Computed values

formula; space group; method; ΔEf [eV atom⁻¹]
Al3B3N4P2; Cm; PET-OMAD-S (machine-learned potential); -0.53
WMo3Se3Te5; Pm; PBE+D3(BJ); -0.30
MgS4Zn3; Cm; DFT (PBE); -0.95
La2O6ScY; Pm; SevenNet-l3i5 (machine-learned potential); -3.43